* α-Ti3SiC2(0001)/hexagonal Ti2AlC(0001) junction: r2SCAN+rVV10 W_sep 6.54 J/m^2, smallest cross-interface atomic separation 2.69 Å, contact potential 0.759 eV
* Pm-3n Cr3Si(100) on Fm-3m Au(100): r2SCAN+rVV10 W_sep 3.14 J/m^2, smallest cross-interface atomic separation 2.50 Å, contact potential -1.03 eV
* orthorhombic PtO2(110)/h-YInO3(10-10) junction: r2SCAN+rVV10 W_sep 2.14 J/m^2, smallest cross-interface atomic separation 2.00 Å, potential step due to the interface dipole 2.64 eV
* L12 CuAu3(100)/fcc Cu(100) junction: r2SCAN+rVV10 W_sep 3.21 J/m^2, smallest cross-interface atomic separation 2.45 Å, contact potential 0.352 eV
* α2-Ti3Al(0001)/rhombohedral Bi2Te2Se(0001) junction: r2SCAN+rVV10 (remark: this method failed a lab check: work of separation) W_sep 1.85 J/m^2
* Pm-3n Nb3Sn(111) on Fm-3m Cu(111): r2SCAN+rVV10 W_sep 3.18 J/m^2, smallest cross-interface atomic separation 2.47 Å, contact potential -1.15 eV
* tetragonal Sn(110)/tetragonal PaAs2(001) junction: r2SCAN+rVV10 W_sep 1.06 J/m^2, smallest cross-interface atomic separation 2.94 Å, contact potential -0.0961 eV
* fcc Al(111)/trigonal BaMg2P2(10-11) junction, coincidence cell 2: r2SCAN+rVV10 (remark: this method failed a lab check: work of separation) W_sep 0.786 J/m^2
* orthorhombic LaGaO3(100)/cubic GaAs(110) junction: r2SCAN+rVV10 W_sep 1.46 J/m^2, smallest cross-interface atomic separation 1.96 Å, potential step due to the interface dipole -1.77 eV
* Im-3m V(110) on P4/mmm PdHg(111): r2SCAN+rVV10 W_sep 3.74 J/m^2, smallest cross-interface atomic separation 2.44 Å, contact potential 0.443 eV
* C15 MgCu2(110)/cubic BeS(110) junction: r2SCAN+rVV10 (remark: this method failed a lab check: work of separation) W_sep 0.999 J/m^2
* cubic MgAu(111)/tetragonal WSi2(110) junction: r2SCAN+rVV10 W_sep 2.54 J/m^2, smallest cross-interface atomic separation 2.48 Å, contact potential 0.0767 eV
* MoN(10−10)–Pb(001) interface: r2SCAN+rVV10 W_sep 0.900 J/m^2, work of adhesion W_ad (at most 2γ_metal) 0.901 J/m^2, Young contact angle θ_Y 21.4 °, equilibrium interface separation d_eq 2.18 Å
* 4H SiC(11-20)/orthorhombic ZnSiN2(010) junction: r2SCAN+rVV10 W_sep 4.67 J/m^2, smallest cross-interface atomic separation 1.77 Å, potential step due to the interface dipole 0.847 eV
* I-42d CuAlS2(110) on F-43m GaP(110): r2SCAN+rVV10 W_sep 1.65 J/m^2, smallest cross-interface atomic separation 2.23 Å, potential step due to the interface dipole 0.137 eV
* tetragonal Zr2Ni(101)/cubic TiC(100) junction: r2SCAN+rVV10 W_sep 2.95 J/m^2, smallest cross-interface atomic separation 1.85 Å, contact potential -1.07 eV